DFT results

[HSE06] Y2Hf3N6 (space group C2/m): calculated bandgap = 1.47 eV